RhIrMo2 [P4/mmm], biaxially strained by +2.4% in the (001) plane
functional: optB88-vdW
density of states within about 0.2 eV of the Fermi level: 0.565 states/eV per atom
mean Fermi velocity: 6.463 10⁵ m/s
energy relative to the unstrained cell: 24.75 meV/atom
mean in-plane stress, positive in tension: 10.99 GPa

AuNb7 [P4/mmm], under 16 GPa
functional: LDA (VWN)
density of states within about 0.2 eV of the Fermi level: 0.847 states/eV per atom

ε-tantalum nitride [P-62m]
functional: WC
density of states within about 0.2 eV of the Fermi level: 0.099 states/eV per atom

ZnNiRuZr [Pmmm]
functional: rSCAN
density of states within about 0.2 eV of the Fermi level: 0.197 states/eV per atom
mean Fermi velocity: 4.688 10⁵ m/s

SnZr2Se3Te3 [P3m1]
functional: r²SCAN+SOC
remark: doubtful
density of states within about 0.2 eV of the Fermi level: 0.233 states/eV per atom

InAgAuPd [Pmmm], at the lattice parameters of PdAuCuIn
functional: LDA
density of states within about 0.2 eV of the Fermi level: 0.387 states/eV per atom
mean Fermi velocity: 7.533 10⁵ m/s

Ir2Na [Fd-3m]
functional: optB88-vdW
density of states within about 0.2 eV of the Fermi level: 1.791 states/eV per atom

rhombohedral nickel subsulfide
functional: r²SCAN-L
density of states within about 0.2 eV of the Fermi level: 0.431 states/eV per atom

palladium diantimonide (PdSb2) [Pnnm]
functional: SCAN+rVV10
density of states within about 0.2 eV of the Fermi level: 0.352 states/eV per atom

AuTi3N [Pm-3m]
functional: PBEsol
density of states within about 0.2 eV of the Fermi level: 0.993 states/eV per atom
spin polarisation near the Fermi level: 19.97 %
shear modulus (Hill average): 76.85 GPa
Young's modulus (Hill average): 204.2 GPa
elastic constant C11: 331.9 GPa
elastic constant C12: 131.7 GPa

Pt2TiS2Se4 [P3m1], -1.5% (0001) biaxial strain, out-of-plane dimension fixed
functional: r²SCAN-L
density of states within about 0.2 eV of the Fermi level: 0.206 states/eV per atom

AlPdRuMn [F-43m], at the lattice parameters of MnRuNiAl
functional: WC
density of states within about 0.2 eV of the Fermi level: 0.529 states/eV per atom
mean Fermi velocity: 1.788 10⁵ m/s
spin polarisation near the Fermi level: 77.84 %
largest spin moment on one atom: 3.194 μB

GaMg2Si [Amm2], ε = -2.25% along [100], all other strain components zero
functional: r²SCAN
density of states within about 0.2 eV of the Fermi level: 0.163 states/eV per atom
mean Fermi velocity: 10.06 10⁵ m/s
energy relative to the unstrained cell: 4.427 meV/atom
uniaxial stress, positive in tension: -3.422 GPa

AlAu2 [Cmc21]
functional: r²SCAN
density of states within about 0.2 eV of the Fermi level: 0.257 states/eV per atom

MgZr2ScN [P4/mmm]
functional: MGGAC
density of states within about 0.2 eV of the Fermi level: 0.431 states/eV per atom

Al2CuSe4 [I-42m]
functional: AM05
density of states within about 0.2 eV of the Fermi level: 0.538 states/eV per atom

RhIn2 [Fm-3m]
functional: HSE12s
density of states within about 0.2 eV of the Fermi level: 0.413 states/eV per atom
mean Fermi velocity: 10.93 10⁵ m/s

InMoHfN [P-3m1]
functional: mBEEF
density of states within about 0.2 eV of the Fermi level: 0.660 states/eV per atom

CuCaO2 [P4/mmm], uniaxial strain ∥ [110]: -0.75%
functional: WC
density of states within about 0.2 eV of the Fermi level: 0.175 states/eV per atom
mean Fermi velocity: 6.707 10⁵ m/s

LaPd4Zn2 [I4/mmm]
functional: HSE06
density of states within about 0.2 eV of the Fermi level: 0.317 states/eV per atom

CaAgIn [I4/mmm], on the lattice of CaMgIn
functional: r²SCAN+SOC
density of states within about 0.2 eV of the Fermi level: 0.558 states/eV per atom

NiPt2Ru3 [P4/mmm], biaxially strained by -0.75% in the (100) plane
functional: r²SCAN
density of states within about 0.2 eV of the Fermi level: 1.173 states/eV per atom
energy relative to the unstrained cell: 2.441 meV/atom
mean in-plane stress, positive in tension: -3.913 GPa

Bi3Co4La2As [Amm2]
functional: HSE06
remark: doubtful: the cell isn't fully relaxed
density of states within about 0.2 eV of the Fermi level: 0.311 states/eV per atom
spin polarisation near the Fermi level: 10.20 %
largest spin moment on one atom: 1.829 μB

ordered TiS0.5Se1.5 [Pm], uniaxial strain ∥ [100]: +1.5%
functional: PBEsol
density of states within about 0.2 eV of the Fermi level: 0.268 states/eV per atom

GaRu2Ti3 [P4/mmm]
functional: PBEsol
density of states within about 0.2 eV of the Fermi level: 0.623 states/eV per atom
shear modulus (Hill average): 75.86 GPa
Young's modulus (Hill average): 200.2 GPa
elastic constant C11: 313.7 GPa
elastic constant C12: 115.2 GPa
elastic constant C13: 157.6 GPa

Ru2NbZr [P4/mmm]
functional: optB86b-vdW
density of states within about 0.2 eV of the Fermi level: 0.927 states/eV per atom
mean Fermi velocity: 3.233 10⁵ m/s

ordered Mg0.5Cd1.5Pd [P6/mmm]
functional: MGGAC
density of states within about 0.2 eV of the Fermi level: 0.385 states/eV per atom

MnNi5 [Cmmm], +3.38% shear strain between [100] and [010]
functional: LDA
density of states within about 0.2 eV of the Fermi level: 1.133 states/eV per atom
spin polarisation near the Fermi level: -45.09 %
largest spin moment on one atom: 3.428 μB

cobalt monoboride (CoB) [Pnma], biaxially strained by -3% in the (010) plane
functional: HSEsol
density of states within about 0.2 eV of the Fermi level: 0.036 states/eV per atom
energy relative to the unstrained cell: 26.60 meV/atom
mean in-plane stress, positive in tension: -20.32 GPa

IST (In3SbTe2) [Immm], under 0.5 GPa
functional: r²SCAN+SOC
density of states within about 0.2 eV of the Fermi level: 0.276 states/eV per atom

Zr2CdN [R3m]
functional: optB86b-vdW
density of states within about 0.2 eV of the Fermi level: 0.570 states/eV per atom
mean Fermi velocity: 3.472 10⁵ m/s

chromium phosphide (CrP) [I41md], at the lattice parameters of VP
functional: PBEsol
density of states within about 0.2 eV of the Fermi level: 0.917 states/eV per atom
mean Fermi velocity: 2.219 10⁵ m/s
spin polarisation near the Fermi level: 9.38 %
largest spin moment on one atom: 0.461 μB